Calculated properties

At the CCSD(T)//ωB97X-D3(BJ) level, the gas-phase EI fragmentation AlH(NCO) + e⁻ → [Al(NCO)]⁺ + H + 2e⁻ (remark: not checked against measurements) shows a reaction threshold energy from thermochemistry at 0 K of 10.69 eV.
At the HSE06 on r²SCAN geometries level, an O atom (bonded to 3 In and 1 Zn; 3.48 Å from the defect) at interstitial H (charge +1; as a hydroxyl; nearest metals Zn at 2.4 Å, Zn at 2.5 Å, In at 2.6 Å, Zn at 2.7 Å and Zn at 3.0 Å) in amorphous multicomponent oxide with In, Ga and Zn cations in a mole ratio of 1:3:2 (remark: such values missed their lab check; a learned potential made the glass; the sign means little, as η is near 1) shows a NQCC C_Q for ¹⁷O of -2.41 MHz.
According to LC-ωPBE, a silicon dangling bond back-bonded to three oxygen atoms near the interface of SiO2 with Si0.75Ge0.25(110) coherently strained to Si (4.3 Å into the amorphous SiO2 from interface 2, total charge 0, reaction: Si• + NH3 → Si-NH2 + H) (remark: one path at one site in one model; the bonds that change differ from those named; an end point may not be fully relaxed; not checked against measurements) has an ETS relative to neutral DB + NH3(g) of 0.49 eV.
According to transition-state theory on r²SCAN+rVV10, the reaction O-H* + SiH2I2 → O-SiHI2* + H2 (first ligand exchange) on OH-functionalized amorphous SiO2 (4.1 groups/nm²) (A_cell = 1.45 nm²) (remark: this method missed its lab check on barriers; a lower path may exist; one patch of a glass that a learned potential made) has a log10(r/s⁻¹) per free site from the gas at 1 Torr and 100 °C of -7.6, a log10(r/s⁻¹) per free site from the gas at 1 Torr and 200 °C of -6.1, a log10(r/s⁻¹) per free site from the gas at 1 Torr and 300 °C of -5.1, a log10(r/s⁻¹) per free site from the gas at 1 Torr and 400 °C of -4.4, a log10 surface reaction rate constant (s⁻¹, from the adsorbed state, 100 °C) of -4.2 and a log10 surface reaction rate constant (s⁻¹, from the adsorbed state, 200 °C) of -0.9.
At the r²SCAN+rVV10 with HSE06 band edges level, W on Ge's site in alpha-GeTe (R3m) (with the pure elements as reservoirs) (remark: not checked against measurements) shows a formation energy (EF = Eg/2) of 2.26 eV and a favored charge state for the Fermi level at the gap center of 1 e.
At the r²SCAN+rVV10 level, a gain peak (mostly the O-H stretch of OH bonded to Ge) in the infrared difference spectrum (after less before, reacting groups only, field normal to the surface, 20 cm-1 line width) of the step O-H* + SiMe3(NMe2) → O-SiMe3* + HNMe2 on Ge(100)-(2×1), with one OH and one H on each dimer, and every OH on the same side of the row (1.3 nm² cell) (remark: the product may have lower forms) shows a harmonic vibrational wavenumber ν̃ of 3781 1/cm.
At the PBEsol + Boltzmann transport with a constant mean free path level, Cu4 Nb5 Si4 (I4/m) (after r2SCAN structural relaxation) (remark: not checked against measurements) shows a transverse orbital magnetoresistance Δρ/ρ at Bλ = 100 T nm (averaged over three axes) of 2.8 %, a transverse orbital magnetoresistance Δρ/ρ at Bλ = 1000 T nm (averaged over three axes) of 62 %, an orbital Δρ/ρ (B ∥ I, three-axis average, Bℓ = 100 T nm) of 1.4 % and an orbital Δρ/ρ (B ∥ I, three-axis average, Bℓ = 1000 T nm) of 29 %.
At the optB88-vdW//rev-vdW-DF2 level, SiH3SiHSiH3/RhSi(011) (MnP-type, Si-terminated, axes b < a < c) (remark: the same calculation in rev-vdW-DF2 missed its lab check; an adsorbate has partly split) shows a formation energy (reference species: SiH4(g), H2(g)) of -1.55 eV.
At the RPBE on r²SCAN+rVV10 geometries level, single iridium adatom on suspended monolayer WSe2 (1H polytype) without defects (remark: the same calculation in r2SCAN+rVV10 missed its lab check) shows an E_sheet + E_free atom − E_sheet+atom at the most stable site of 1.70 eV and a ΔETS for atom permeation, referenced to the gas-phase atom of -0.14 eV.
At the DFT-HSE06 level, Lu-substituted wurtzite Al0.75Sc0.25N (4.17% cation-site substitution) (zero external stress, random alloy modelled by one Al34Sc12Lu2N48 SQS) (remark: not checked against measurements) shows an a of 3.248 Å and a cell length c of 5.016 Å.
According to ωB97X-D3(BJ), gaseous GaFCl (name: chlorofluorogallium) has a zero-point energy correction of 0.076 eV.
According to DFT (LDA), Sc-substituted wurtzite AlN (20.8% cation-site substitution) (zero external stress, random alloy modelled by one Al38Sc10N48 SQS) has a static dielectric constant perpendicular to c at fixed strain of 9.18 and a clamped static relative permittivity along the c axis of 11.89.